r2SCAN+D3(BJ) gives NbMo₂WSe₈ (space group Pmm2, No. 25) (-0.75% biaxial strain in the (010) plane) an atomic volume of 21 A^3/atom. PBE predicts that Ta2SiGe (space group Pmmm) has an atomic volume of 16 A^3/atom. PBE gives TaNbSiGe (space group Pmm2) an atomic volume of 17 A^3/atom. PET-OMat-S (machine-learned potential) gives ScZnAlC₂ (space group P4̄m2, No. 115) (at 3 GPa) an atomic volume of 13 A^3/atom. MACE-MPA-0 (machine-learned potential) gives KLaTi₂O₆ (space group Amm2, No. 38) an atomic volume of 12 A^3/atom. PET-OMAD-S (machine-learned potential) gives Al₄AsN₃ (space group P4̄3m, No. 215) an atomic volume of 13 A^3/atom. PBE predicts that Pb2NbZrO6 (space group P4/mmm) (-1% biaxial strain in the (001) plane) has an atomic volume of 14 A^3/atom. GFN1-xTB (tight binding) predicts that WMoSe₄ (space group C2/m, No. 12) (-3% uniaxial strain along [010]) has an atomic volume of 19 A^3/atom. PBE+D3(BJ) gives WMoS2Se2 (space group P-6m2) (-1.5% biaxial strain in the (0001) plane) an atomic volume of 18 A^3/atom. PBE predicts that Tb2NiGa12 (space group P4/nbm) has an atomic volume of 19 A^3/atom. WC predicts that TiTaO4 (space group Cmmm) has an atomic volume of 11 A^3/atom. PBEsol predicts that KLi₄NbO₅ (space group P1̄, No. 2) (+1.5% biaxial strain in the (001) plane) has an atomic volume of 11 A^3/atom.